Calculated properties

1. CdZn₂O₃ [Imm2], (100) biaxial strain, ε = +0.75%: GGA-PBE ΔE vs. the undeformed cell 0.789 meV atom⁻¹, mean biaxial stress (tension positive) 1.348 GPa
2. Cr3Si-type Nb₃Pt, (111) biaxial strain, ε = +3%: PET-OMAD-S (machine-learned potential) ΔE vs. the undeformed cell 22.39 meV atom⁻¹, mean biaxial stress (tension positive) 6.907 GPa
3. Hf₂CSi [R3̄m], sheared by +2.25% between the [112̄0] and [0001] axes: PET-OMAD-S (machine-learned potential) ΔE vs. the undeformed cell 1.968 meV atom⁻¹, shearing stress 1.851 GPa
4. SrTiO₃ [Amm2], uniaxially strained by -0.8% along [100]: rigid-ion Morse (force field) (remark: doubtful) ΔE vs. the undeformed cell 0.415 meV atom⁻¹, stress along the uniaxial loading direction (positive for tension) -1.434 GPa
5. Ga5P2As2Sb [R3m], -1.5% biaxial strain in the (0001) plane: PET-OMAD-S (machine-learned potential) ΔE vs. the undeformed cell 4.608 meV atom⁻¹, mean biaxial stress (tension positive) -2.209 GPa
6. thiospinel CoNi2S4 [Fd-3m], -2% biaxial strain in the (100) plane: PET-MAD-S 1.6 (machine-learned potential) ΔE vs. the undeformed cell 7.601 meV atom⁻¹, mean biaxial stress (tension positive) -4.304 GPa
7. ordered Sc₃Mg₀.₅Cd₀.₅C [Fm3̄m], (001) biaxial strain, ε = -1.5%: MACE-MPA-0 (machine-learned potential) ΔE vs. the undeformed cell 4.784 meV atom⁻¹, mean biaxial stress (tension positive) -2.783 GPa
8. In₂AlAsSb₂ [F222], (001) biaxial strain, ε = +1.5%: PET-OMat-S (machine-learned potential) ΔE vs. the undeformed cell 2.954 meV atom⁻¹, mean biaxial stress (tension positive) 1.254 GPa
9. ordered In₀.₅Ga₀.₂₅Al₀.₂₅N [P2₁], sheared by +4.5% between the [100] and [010] axes: GGA-PBEsol ΔE vs. the undeformed cell 5.574 meV atom⁻¹, shearing stress 3.048 GPa
10. ordered ZnS₀.₅Se₀.₅ [P4̄m2], +3% (001) biaxial strain, out-of-plane dimension fixed: PET-OMat-S (machine-learned potential) ΔE vs. the undeformed cell 15.80 meV atom⁻¹, mean biaxial stress (tension positive) 3.592 GPa
11. ordered In₀.₅Ga₀.₂₅Al₀.₂₅As [Pm], +3% (100) biaxial strain, out-of-plane dimension fixed: SevenNet-l3i5 (machine-learned potential) ΔE vs. the undeformed cell 17.32 meV atom⁻¹, mean biaxial stress (tension positive) 3.252 GPa
12. rhombohedral BiAlO3 [R3c], +3.6% shear strain between [0001] and [1-100]: GGA-PBE ΔE vs. the undeformed cell 2.523 meV atom⁻¹, shearing stress 1.978 GPa
13. ordered Hf₀.₂₅Zr₀.₂₅Ti₀.₅S₂ [P3m1], (0001) biaxial strain, ε = +3%: PET-MAD-S 1.6+D3(BJ) (machine-learned potential) ΔE vs. the undeformed cell 18.36 meV atom⁻¹, mean biaxial stress (tension positive) 4.434 GPa
14. ordered Ta₀.₅Nb₀.₅N [P6̄m2], ε = +2% along [0001], all other strain components zero: PET-OMAD-S (machine-learned potential) ΔE vs. the undeformed cell 9.214 meV atom⁻¹, stress along the uniaxial loading direction (positive for tension) 13.49 GPa
15. ordered Hf₀.₂₅Zr₀.₇₅O₂ [P4̄m2], uniaxially strained by +0.8% along [110]: PET-OMat-S (machine-learned potential) ΔE vs. the undeformed cell 0.888 meV atom⁻¹, stress along the uniaxial loading direction (positive for tension) 3.124 GPa
16. Mo₂RuCuAl₈ [Pmm2], (001) biaxial strain, ε = +2%: PET-OMAD-S (machine-learned potential) ΔE vs. the undeformed cell 12.14 meV atom⁻¹, mean biaxial stress (tension positive) 5.344 GPa